Formula  Space group  Functional  Volume [Å³/atom]
TaGa  P21/m  PET-MAD-S 1.6 (machine-learned potential)  16